{"formula": "Ba4Bi5As2", "sg": "P2/m", "xc": "r2SCAN+rVV10", "mean atomic volume [A^3/atom]": 35.2}
{"formula": "Co2 Mo1 Pt1", "sg": "I-4m2", "xc": "r2SCAN", "fractional change in magnetic moment per fractional change in volume": 1.82, "modulus of hydrostatic compression [GPa]": 231}
{"formula": "Pu(OH)2Br", "sg": "P21/m", "xc": "r2SCAN+U", "d_NN(O–H) [Å]": 0.97, "d_NN(Pu–O) [Å]": 2.41, "d_NN(H–Br) [Å]": 2.64}
{"formula": "F8 Hg1 Na2 Pd1", "sg": "P2/m", "xc": "HSE06", "calculated E_g [eV]": 3.74}
{"formula": "ZnAl10O16", "sg": "R3m", "xc": "r2SCAN shifted to the HSE06 gap", "n_∞": 1.70, "clamped-ion dielectric permittivity ε(∞)": 2.88, "589 nm refractive index": 1.71, "zero-frequency electronic birefringence Δn(0)": 0.010, "Δn at 589 nm": 0.010, "V_d": 79}
{"formula": "Ca2 Se4 Sn1", "sg": "Pbam", "xc": "r2SCAN+rVV10", "hole effective mass along b [m₀]": 0.64, "hole effective mass along the c axis [m₀]": 0.92, "m*_h,a [m₀]": 2.7}
{"formula": "P1 Te2 Ti2", "sg": "R-3m", "xc": "r2SCAN+rVV10", "ε_1 at 633 nm": 7.8, "imaginary part of the relative permittivity at 633 nm": 18}
{"formula": "Ag1 Cu7", "sg": "Cmmm", "xc": "r2SCAN", "compression modulus [GPa]": 152}
{"formula": "Ca3 N1 Pt1", "sg": "Pnma", "xc": "r2SCAN", "compression modulus [GPa]": 65}
{"formula": "Br4 Fe1 Li2", "sg": "Cmmm", "xc": "r2SCAN+U", "C44 [GPa]": 14.9, "C55 [GPa]": 10.6, "C66 [GPa]": 15.3}
{"formula": "Al3 Pd12 Sb1", "sg": "P4/mmm", "xc": "r2SCAN", "modulus of elasticity in shear [GPa]": 53.2, "Young's modulus [GPa]": 145, "negative ratio of transverse to axial strain": 0.36, "mass density [g/cm3]": 10.3, "modulus of hydrostatic compression [GPa]": 177, "universal anisotropy factor A_U": 1.5}
{"formula": "Bi1 Te2 Y3", "sg": "Immm", "xc": "r2SCAN+rVV10", "worst-axis resistivity scaling figure of merit ρ_0 × λ [×10⁻¹⁶ Ω m²]": 18.7}
{"formula": "Au1 Cl3 Rb4", "sg": "Cmmm", "xc": "r2SCAN+rVV10", "d_NN(Rb–Cl) [Å]": 3.25, "d_NN(Rb–Au) [Å]": 3.37}
{"formula": "P1 S1 Sm1", "sg": "Pnma", "xc": "r2SCAN", "energy offset between the first and second valence bands [eV]": 0.00}
{"formula": "Ta5 W11", "sg": "Pm", "xc": "r2SCAN", "total DOS at the Fermi energy calculated with SOC [per eV per atom]": 0.37, "cohesive energy with SOC [eV atom⁻¹]": 7.66}
{"formula": "Np1 O3 Tl1", "sg": "P4/mbm", "xc": "r2SCAN", "magnitude of m_s(Np) with SOC [Bohr magnetons]": 1.58, "total spin moment (SOC included) [μB per formula unit]": 1.86}